r²SCAN+rVV10 gives B1-phase AlN with Ga occupying 4.17% and Y occupying 4.17% of cation sites (cell and ions relaxed to zero stress, single Al44Ga2Y2N48 SQS cell) a volume per cation site of 17.13 Å³. r²SCAN+rVV10 gives zinc blende GaN co-doped with 12.5% Be and 12.5% Sn on the cation sites (cell and ions relaxed to zero stress, single Ga36Be6Sn6N48 SQS cell) a volume per cation site of 22.54 Å³. r²SCAN+rVV10 gives polar orthorhombic HfO2 (space group 29) with cation-site Sr at 6.25% and compensating O vacancies on 3.12% of the O sublattice (film orientation (111), +2% biaxial strain, single quasi-random Hf30Sr2O62 supercell, lowest unconstrained path located for switching 32 formula units) (remark: the polar phase is strongly distorted; the saddle is unconfirmed) a volume per cation site (at the transition state) of 34.28 Å³ and a calculated band gap (at the transition state) of 4.49 eV. r²SCAN+rVV10 gives antipolar orthorhombic (Pbca) Hf0.5Zr0.5O2 with uncompensated vacancies on 1.56% of the O sites (clamped to the polar phase's (001) plane at 0% biaxial strain, in its own lowest orientation, one quasi-random Hf16Zr16O63 cell) a volume per cation site of 33.16 Å³ and a mean in-plane stress (positive if tensile) of -0.3 GPa. r²SCAN+rVV10 predicts that polar orthorhombic HfO2 (space group 29) with cation-site Na at 6.25% and compensating O vacancies on 4.69% of the O sublattice (cell and ions relaxed to zero stress, single Hf30Na2O61 SQS cell) has a volume per cation site of 33.28 Å³ and a mean polar displacement of the anions from their fluorite sites of 0.215 Å. r²SCAN+rVV10 predicts that wurtzite GaN co-doped with Ca (16.7% of cation sites) and Hf (16.7% of cation sites) ((0001) layer under equibiaxial strain of +2%, one Ga32Ca8Hf8N48 special quasi-random cell, domain-wall-free polarity inversion through the h-BN-like layered structure) has a volume per cation site (at the transition state) of 24.34 Å³, a c/a ratio (at the transition state) of 1.412 and a calculated band gap (at the transition state) of 1.73 eV. r²SCAN+rVV10 gives Zn-Hf co-doped h-BN-like Al0.67Sc0.33N (8.33% Zn, 8.33% Hf of cation sites), constrained to be planar (cell and ions relaxed to zero stress, single Al24Sc16Hf4Zn4N48 SQS cell) a volume per cation site of 22.88 Å³ and a c/a ratio of 1.258. r²SCAN+rVV10 predicts that polar orthorhombic Hf0.5Zr0.5O2 (space group 29) with cation-site Ba at 6.25% and compensating O vacancies on 3.12% of the O sublattice ((111) film, +2% biaxial strain, Hf15Zr15Ba2O62 SQS cell, homogeneous polarization switching via Pbcm with O crossing the cation planes) (remark: the polar phase is strongly distorted) has a volume per cation site (at the transition state) of 34.44 Å³ and a calculated band gap (at the transition state) of 3.98 eV. r²SCAN+rVV10 predicts that Zn-Hf co-doped h-BN-like AlN (16.7% Zn, 16.7% Hf of cation sites), constrained to be planar (wz (0001) in-plane lattice, ε∥ = -3%, 1 SQS, Al32Zn8Hf8N48) has a volume per cation site of 21.17 Å³, a c/a ratio of 1.614 and a mean in-plane stress (positive if tensile) of -32.2 GPa. r²SCAN+rVV10 gives Ca-Si co-doped h-BN-like GaN (16.7% Ca, 16.7% Si of cation sites), constrained to be planar (wz (0001) in-plane lattice, ε∥ = 0%, 1 SQS, Ga32Ca8Si8N48) a volume per cation site of 23.26 Å³, a c/a ratio of 1.589 and a mean in-plane stress (positive if tensile) of -11.9 GPa. r²SCAN+rVV10 predicts that wurtzite AlN with Be on 8.33% of the cation sites and Hf on 8.33% of the cation sites (stress-free, one quasi-random Al40Be4Hf4N48 cell, lowest unconstrained path found for polarization reversal in 48 formula units) has a volume per cation site (at the transition state) of 21.48 Å³, a c/a ratio (at the transition state) of 1.606 and a calculated band gap (at the transition state) of 2.61 eV. r²SCAN+rVV10 gives t-ZrO2:Al (P42/nmc) with 12.5% Al on the cation sublattice and 3.12% charge-compensating V_O on the O sublattice (Zr28Al4O62 SQS supercell, one configuration, matched to the polar phase's (001) plane at -2% biaxial strain, own lowest-energy orientation) (remark: the tetragonal cell is distorted, and is tetragonal only on average) a volume per cation site of 32.81 Å³ and a mean in-plane stress (positive if tensile) of -2.8 GPa. r²SCAN+rVV10 predicts that B1-phase GaN with Li occupying 2.08% and Hf occupying 4.17% of cation sites (cell and ions relaxed to zero stress, single Ga45Hf2LiN48 SQS cell) has a volume per cation site of 18.94 Å³. r²SCAN+rVV10 gives wurtzite GaN co-doped with Be (25% of cation sites) and Sn (25% of cation sites) (0 GPa, one Ga24Be12Sn12N48 quasirandom supercell, lowest of the unconstrained ferroelectric switching paths found, 48 formula units) a volume per cation site (at the transition state) of 23.05 Å³, a c/a ratio (at the transition state) of 1.665 and a calculated band gap (at the transition state) of 0.86 eV. r²SCAN+rVV10 predicts that polar orthorhombic HfO2 (space group 29) with cation-site Y at 12.5% and compensating O vacancies on 3.12% of the O sublattice ((001) layer biaxially strained by -2%, one Hf28Y4O62 quasirandom cell, no configurational averaging) has a volume per cation site of 32.97 Å³, a mean polar displacement of the anions from their fluorite sites of 0.243 Å and a mean in-plane stress (positive if tensile) of -9.4 GPa. r²SCAN+rVV10 gives tetragonal P42/nmc Hf0.5Zr0.5O2 co-doped with La on 6.25% of cation sites and H on 3.12% of anion sites (cell and ions relaxed to zero stress, single Hf15Zr15La2O62H2 SQS cell) a volume per cation site of 33.97 Å³. r²SCAN+rVV10 gives polar orthorhombic (Pca21) Hf0.5Zr0.5O2 with Ta on 12.5% of the cation sites and N on 6.25% of the anion sites (stress-free, one quasi-random Hf14Zr14Ta4O60N4 cell) a volume per cation site of 33.22 Å³ and a mean polar displacement of the anions from their fluorite sites of 0.286 Å. r²SCAN+rVV10 predicts that polar orthorhombic HfO2 (space group 29) with cation-site Gd at 6.25% and compensating O vacancies on 1.56% of the O sublattice (biaxially strained (-2%) (001) film, single Hf30Gd2O63 SQS, coherent polarization reversal through the tetragonal structure) (remark: 4f levels left out) has a volume per cation site (at the transition state) of 32.65 Å³ and a calculated band gap (at the transition state) of 4.22 eV. r²SCAN+rVV10 predicts that polar orthorhombic HfO2 (space group 29) with cation-site Sc at 12.5% and compensating O vacancies on 3.12% of the O sublattice (biaxially strained (+2%) (111) film, single Hf28Sc4O62 SQS, coherent polarization reversal through the tetragonal structure) (remark: the tetragonal structure is distorted) has a volume per cation site (at the transition state) of 33.61 Å³ and a calculated band gap (at the transition state) of 4.57 eV. r²SCAN+rVV10 predicts that wurtzite AlN co-doped with B (4.17% of cation sites) and Y (4.17% of cation sites) (0 GPa, one Al44B2Y2N48 quasirandom supercell, lowest of the unconstrained ferroelectric switching paths found, 48 formula units) has a volume per cation site (at the transition state) of 21.28 Å³, a c/a ratio (at the transition state) of 1.596 and a calculated band gap (at the transition state) of 4.10 eV. r²SCAN+rVV10 predicts that polar orthorhombic Hf0.5Zr0.5O2 (space group 29) with cation-site Er at 6.25% and compensating O vacancies on 1.56% of the O sublattice (biaxially strained (-2%) (111) film, single Hf15Zr15Er2O63 SQS, coherent polarization reversal through the tetragonal structure) (remark: 4f levels left out) has a volume per cation site (at the transition state) of 33.35 Å³ and a calculated band gap (at the transition state) of 4.16 eV. r²SCAN+rVV10 predicts that polar o-ZrO2 co-doped with cation-site Sc (6.25%) and anion-site H (3.12%) (cell and ions relaxed to zero stress, single Zr30Sc2O62H2 SQS cell) has a volume per cation site of 33.81 Å³ and a mean polar displacement of the anions from their fluorite sites of 0.283 Å. r²SCAN+rVV10 gives rock-salt Zn0.67Mg0.33O with 8.33% Ga substitution and 4.17% compensating cation vacancies (both per cation site) (cell and ions relaxed to zero stress, single Zn26Mg16Ga4O48 SQS cell) a volume per cation site of 18.84 Å³. r²SCAN+rVV10 gives polar orthorhombic Hf0.75Zr0.25O2 (space group 29) with cation-site Ba at 6.25% and compensating O vacancies on 3.12% of the O sublattice (stress-free, single Hf23Zr7Ba2O62 special quasirandom structure, collective polarization reversal through the Pbcm intermediate with oxygen crossing the cation planes) a volume per cation site (at the transition state) of 33.44 Å³ and a calculated band gap (at the transition state) of 4.08 eV.